DFT results

According to PBE, the vacancy-ordered double perovskite PtCs2Br6 (1 1 0) surface (15.6 Å thick film) has a surface energy of 0.08 J/m^2.
According to PBEsol, the NbZrC2 (10-10) surface (R-3m) (5.6 Å thick film) has a surface energy of 3.73 J/m^2.
At the PET-OMAD-S (machine-learned potential) level, the MnP-type PtGe (0 1 0) surface (7.4 Å thick film) shows a surface energy of 1.38 J/m^2.
At the MACE-MPA-0 (machine-learned potential) level, the RuTa (11-20) surface (R-3m) (4.4 Å thick film) shows a surface energy of 2.26 J/m^2.
At the PET-OMAD-S (machine-learned potential) level, the Ru2LaAs2 (1 0 0) surface (I4/mmm) (6.3 Å thick film) shows a surface energy of 1.54 J/m^2.
At the LAK level, the BiSb (11-20) surface (R3m) (6.7 Å thick film) (remark: doubtful: it includes the strain energy of another functional's geometry) shows a surface energy of 0.38 J/m^2.
According to PBEsol, the NbTa2Ti3C6 (1 0 0) surface (C2/m) (14.0 Å thick film) (remark: doubtful: it includes the strain energy of another functional's geometry) has a surface energy of 3.81 J/m^2.
At the rigid-ion Morse (force field) level, the (0001) surface of ilmenite-type MgGeO3 (R-3) (4.6 Å film) shows a surface energy of 1.19 J/m^2.
At the r2SCAN level, the (110) surface of fcc Ca (Fm-3m) (7.8 Å film) shows a surface energy of 0.57 J/m^2.
At the RPBE level, the (100) surface of Si5C3Ge2 (C2) (7.6 Å film) (remark: doubtful: it includes the strain energy of another functional's geometry) shows a surface energy of 1.41 J/m^2.
At the PBEsol level, the MgBeO2 (11-20) surface (P3m1) (7.6 Å thick film) (remark: doubtful: it includes the strain energy of another functional's geometry) shows a surface energy of 1.02 J/m^2.
At the SCAN level, the ordered In0.5Al0.5As0.5Sb0.5 (11-20) surface (R3m) (6.6 Å thick film) (remark: doubtful: it includes the strain energy of another functional's geometry) shows a surface energy of 0.64 J/m^2.